{"compound": "KLi4NbO5", "space_group": "P-1", "system": "Mo substituting for Nb, 1 in 4", "method": "r2SCAN+rVV10", "net spin magnetic moment per cell [μB]": 1, "maximum site-projected spin moment [μB]": 0.433}
{"compound": "ordered K₀.₂Na₀.₈Cl", "space_group": "#12", "system": "neutral missing chlorine atom (v_Cl) (site 1 of 3), 30-atom simulation cell", "method": "rSCAN", "net spin magnetic moment per cell [μB]": 1, "maximum site-projected spin moment [μB]": 0.018}
{"compound": "B₂S₂Te", "space_group": "#109", "system": "boron-site germanium (Ge_B), substituted fraction x = 1/12", "method": "PBE", "remark": "doubtful: the moment doesn't fit the electron count, so bands are partly filled on this k-mesh", "net spin magnetic moment per cell [μB]": 0.754, "maximum site-projected spin moment [μB]": 0.114}
{"compound": "NaCl-type LiH", "system": "lithium-site lead (Pb_Li), substituted fraction x = 1/27", "method": "PBEsol", "remark": "doubtful", "net spin magnetic moment per cell [μB]": 0.087, "maximum site-projected spin moment [μB]": 0.011}
{"compound": "SiGe5N8", "space_group": "Pm", "system": "neutral N vacancy (site 1 of 8), 28-atom cell", "method": "PBE+D3", "net spin magnetic moment per cell [μB]": 0.907, "maximum site-projected spin moment [μB]": 0.235}
{"compound": "MnS", "space_group": "#166", "system": "sulfur-site nitrogen (N_S), substituted fraction x = 1/14", "method": "PBEsol", "remark": "doubtful", "net spin magnetic moment per cell [μB]": 0.003, "maximum site-projected spin moment [μB]": 3.932}
{"compound": "chalcopyrite AgInSe2", "space_group": "I-42d", "system": "Pb substituting for In, 1 in 8", "method": "HSE06", "net spin magnetic moment per cell [μB]": 1, "maximum site-projected spin moment [μB]": 0.042}
{"compound": "Si₃Ge₂Sn", "space_group": "#156", "system": "germanium-site arsenic (As_Ge) (site 1 of 2), 12.5% As substitution", "method": "TPSS", "remark": "doubtful", "net spin magnetic moment per cell [μB]": 0.020, "maximum site-projected spin moment [μB]": 0.001}